First-principles data

Compound & Symmetry & System & Functional & Remark & Result \\
\hline
gas-phase protolysis SiH(CH3)3 + CH3C(O)OH → SiH(CH3)2(OC(CH3)(O)) + CH4 & - & - & PW6B95-D3(BJ)//ωB97X-D3(BJ) & the same calculation in ωB97M-V missed its lab check on activation energies & activation enthalpy at 298 K relative to the separated reactants on the singlet surface 152.5 kJ mol⁻¹ \\
Si-O bond breaking by HF(aq) in SiO$_{2}$ modeled as a Si(OH)$_{2}$F-OSi(OH)$_{3}$ cluster & - & cluster-continuum, 1 added explicit waters, etchant at 1 M, addition–elimination via an adduct & ωB97M-V/SMD//B3LYP-D4 & this method missed its lab check & free energy of activation ΔG$_{act}$ (25 °C, max. rise from reactants or any prior minimum) 54.9 kJ mol⁻¹; log10 of the reaction rate per bond in 1/s from the Eyring equation at 25 °C with 1 M etchant 3.2; per-bond log_10(k$_{TST}$/L mol⁻¹ s⁻¹) at 25 °C in the dilute limit 3.2 \\
diamond-cubic Ge & - & Cr$_{Ge}$ defect, charge q = 0, 2S = 2, n$_{def}$ = 1×10²⁰ cm⁻³ & PBEsol (partly with r2SCAN force constants) + T-matrix and Boltzmann transport & the same calculation in r2SCAN missed its lab check; leaves out scattering by the defect's spin or reorientation; from a small supercell, whose images affect the defect strongly; the host's gap nearly or wholly closes in this functional; sensitive to a small gap between the defect's levels & mean phonon-defect scattering rate at 0.5 THz (force-constant perturbation only) 0.14 ns⁻¹; mean phonon-defect scattering rate at 1 THz (force-constant perturbation only) 3.0 ns⁻¹; mean phonon-defect scattering rate at 1.5 THz (force-constant perturbation only) 44 ns⁻¹; mean phonon-defect scattering rate at 2 THz (force-constant perturbation only) 96 ns⁻¹; mean phonon-defect scattering rate at 3 THz (force-constant perturbation only) 65 ns⁻¹; mean phonon-defect scattering rate at 4 THz (force-constant perturbation only) 6.4 ns⁻¹ \\
amorphous Ga-Zn oxide (Ga:Zn = 2:1) & - & Zn atom (bonded to 4 O at 1.93 to 2.04 Å), defect-free, quenched sample 8 & r2SCAN with semicore states & such values missed their lab check; a learned potential made the glass & ⁶⁷Zn NQCC (C_Q) -20.7 MHz \\
4H-SiC & P63mc & Sc on Si's site next to a vacancy of Si, on the quasi-cubic site of Si and the quasi-cubic site of Si, net spin 1 μB at charge 0 and 2 μB at charge -1 & r2SCAN & the same atoms are lower as another defect; the spin is unsure; may be a broken-symmetry spin state; such barriers missed their lab check, and real ones can be far lower & E$_{b}$ (Marcus), electron capture, q = 0 1.33 eV; Marcus hole-capture barrier, q = -1 0.12 eV \\
oxidative addition reaction Ru(CH$_{2}$CHCH$_{2}$)$_{2}$ + H$_{2}$O → RuH(CH$_{2}$CHCH$_{2}$)$_{2}$(OH) in the gas phase & - & - & ωB97M-V//ωB97X-D3(BJ) & - & Eckart tunneling coefficient of the highest-lying transition state at 100 °C 1.9; Eckart tunneling coefficient of the highest-lying transition state at 200 °C 1.5; Eckart tunneling coefficient of the highest-lying transition state at 300 °C 1.3; Eckart tunneling coefficient of the highest-lying transition state at 400 °C 1.2 \\
reaction ScCp3(g) + SiH4(g) → ScSi(s) + 3 CpH(g) + 1/2 H2(g) & - & - & ωB97M-V with measured sublimation enthalpies and rev-vdW-DF2's formation energy of the solid & this method missed its lab check & enthalpy of reaction at 298 K 1.44 eV \\
product complex (PC) for the ligand exchange Nb(CH$_{3}$)$_{3}$Cl$_{2}$(g) + BH$_{3}$(g) → NbH(CH$_{3}$)$_{2}$Cl$_{2}$(g) + BH$_{2}$CH$_{3}$(g) & - & singlet state & ωB97X-D3(BJ) & - & S − ΣS(free reactants) at 298 K, 1 bar -167.0 J/(mol K); Nb–B distance for the extra bond between the two reactants 2.25 Å; MBO of the extra Nb–B bond between the two reactants 0.64; length of the shorter additional bond between the reactants (Nb-H) 1.96 Å; Mayer bond order of the shorter additional Nb-H bond between the two reactants 0.33; r(Nb-H) for the longer additional inter-reactant bond 2.12 Å \\
reaction AlH2(acac)* → AlH2* + acac* on Al/Cu-terminated θ-CuAl2(101) & - & acac: acetylacetonate & harmonic transition-state theory on optB88-vdW//rev-vdW-DF2 & the same calculation in rev-vdW-DF2 missed its lab check on barriers; DFT didn't follow the whole path & log10 of the rate constant of the forward reaction in s⁻¹ at 200 °C 3.2; log10 of the rate constant of the forward reaction in s⁻¹ at 300 °C 5.1; log10 of the rate constant of the forward reaction in s⁻¹ at 400 °C 6.5; 300 °C reverse rate constant per site at unit coverages, log10(k/s⁻¹) 8.6; log10 of the reactive uptake coefficient per gas-surface collision at T = 300 °C -0.6 \\
orthorhombic titanium silicide (TiSi) & Pnma & Co diffusion via vacancies, on the Si site, paired with a V_Si, axes b < c < a, rich limits from the pure elements or spontaneous vacancy formation, competing phases ignored & r2SCAN & this method missed its lab check; diffusion in real samples may be far faster & activation energy of diffusion with equilibrium vacancies, Ti-rich 3.84 eV; activation energy of diffusion with equilibrium vacancies, Si-rich 5.45 eV \\
cubic beryllium telluride (BeTe) & F$\bar{4}$3m & stretched along [110], otherwise unconstrained & HSE06 on r2SCAN geometries & on a coarse k-mesh that may miss the band edges & energy gap E$_{g}$ at the strain of maximum r2SCAN stress 1.57 eV \\
gas-phase reaction PtI3 → PtI2 + I & - & - & CCSD(T)//PBE0-D3(BJ) & not checked against measurements; spin-orbit coupling is treated only roughly; a large T1 diagnostic; the program warned about an electronic state & BDE_298 131.3 kJ mol⁻¹ \\
adsorbed N$_{2}$O on Ir(111) with preadsorbed O at 9.7 atoms/nm² & - & supercell area of 1.03 nm² & rev-vdW-DF2 & this method missed its lab check on clean surfaces; the search may have missed a lower arrangement of the layer & energy of adsorption (negative = exothermic) -0.22 eV \\
gaseous SbS & - & name: antimony monosulfide & binary-encounter-Bethe (BEB) theory on Hartree-Fock orbitals with an ωB97M-V threshold & this method missed its lab check & maximum total electron-impact ionization cross section 8.79 Å² \\
diamond cubic Si & Fd$\bar{3}$m & Bi$_{Si}$–Sb$_{Si}$ complex, spin-polarized, total moment 1 μB at charge state +1 and 0 μB at charge state 0 & HSE06 & it has rearranged away from the named sites; the pair isn't bound at some charges; such energies were too low in their lab check & E$_{opt}$ (vertical), electron photoionization to the conduction band from charge 0 0.71 eV; vertical emission energy for recombination of a valence band hole with the defect in charge state 0 0.42 eV \\
AgCl (100) & - & reaction Ag* + TMEDA(g) → Ag(TMEDA)* (TMEDA = tetramethylethylenediamine) at a top Ag atom (originally bonded to 4 Cl), 1.81 nm² supercell & RPBE//r2SCAN+rVV10 & not checked against measurements; the whole slab distorted, so it may not be the real surface & energy change on ligand uptake 0.37 eV \\